First-principles data

compound & symmetry & theory & magnetic moment per atom [μB per atom] \\
\hline
NaBiTi2O6 & P4mm & DFT (r2SCAN) & 0.00 \\